compound, symmetry, system, method, result
NiAgCu2, I4/mmm, "neutral H interstitial, 32-atom cell", r2SCAN meta-GGA, DOS within ~0.4 eV of E_F 0.521 states/eV per atom
Mg-Y-Al compound MgY2Al, "P4/mmm, #123", -, r2SCAN+D3(BJ)+SOC, DOS within ~0.4 eV of E_F 0.652 states/eV per atom
ordered Hf0.25Zr0.75As0.0625P0.9375, "I4/mmm, #139", -, optB88-vdW, DOS within ~0.4 eV of E_F 0.452 states/eV per atom
Zr2NiCu3Si4, P-4m2, "Pd substituting for Cu (site 1 of 3), 1 in 12", r2SCAN meta-GGA, DOS within ~0.4 eV of E_F 0.268 states/eV per atom
rutile vanadium(IV) oxide, -, "W dopant on a vanadium site, with 25% tungsten", BLYP, DOS within ~0.4 eV of E_F 0.451 states/eV per atom; electron spin polarization in an energy window around E_F 87.91 %; net spin magnetic moment per cell 4.986 Bohr magnetons; largest local magnetic moment (spin contribution) 1.271 Bohr magnetons
La-Pd-Au compound La2Pd2Au3, "C2/m, #12", "neutral vacant Pd site, calculated in a cell of 28 atoms", DFT (PBEsol), DOS within ~0.4 eV of E_F 0.516 states/eV per atom
NpSi2, C2/c, -, DFT (PBEsol), DOS within ~0.4 eV of E_F 1.819 states/eV per atom; largest local magnetic moment (spin contribution) 3.306 Bohr magnetons
scandium iron silicide ScFeSi, "P4/nmm, #129", "Cu dopant on a Fe site, 1 of 8 replaced", HSE06 hybrid DFT, DOS within ~0.4 eV of E_F 0.416 states/eV per atom
HfZrAs2S2, C2, "neutral H interstitial, 30-atom cell", optB88-vdW, DOS within ~0.4 eV of E_F 0.136 states/eV per atom
calcium cobalt oxide Ca2CoO3, "Immm, #71", -, DFT (PBEsol), DOS within ~0.4 eV of E_F 0.486 states/eV per atom; largest local magnetic moment (spin contribution) 1.005 Bohr magnetons
tin germanide Sn4Ge3, "P1, #1", "neutral vacant Ge site (site 5 of 6), calculated in a cell of 28 atoms", HSE06 hybrid DFT, DOS within ~0.4 eV of E_F 0.211 states/eV per atom
strontium platinum palladium phosphide Sr4PtPd5P6, "Immm, #71", "neutral P self-interstitial, calculated in a cell of 32 atoms", DFT (PBEsol), DOS within ~0.4 eV of E_F 0.380 states/eV per atom